First-principles data

| Compound | Symmetry | Theory | Result |
|---|---|---|---|
| Sr6UO8 | Fm-3m | r²SCAN+U | average volume per atom 18.2 Å3/atom |
| Y6GeTe3Se2 | C2/m | HSE | computed bandgap energy 0.00 eV |
| Zr6PtSn | Pm-3 | r²SCAN | Fermi-level density of states g(E_F) in the presence of SOC 1.10 per eV per atom |
| CsNp(AsO4)2 | P-3 | r²SCAN+U | Np spin moment magnitude (with SOC) 1.74 μB; spin contribution to the total magnetic moment with SOC 1.90 μB per formula unit |